Formula	Case	Functional	Remark	⁸⁷Sr quadrupole coupling e²Qq/h [MHz]	∫(ρ↑ − ρ↓) dV over the atom's Voronoi cell [electrons]
antiferrodistortive strontium titanium trioxide	Ag on the Ti site, charge 0, spin 1/2, about C1 symmetry, nucleus: Sr with 12 O at 2.57 to 2.95 Å, 3.39 Å from the atom with the most spin, mean of 2 alike	r²SCAN on HSE06 geometries	this charge is never the stable one; some of the distortion may be the host's own	11.1	-0.001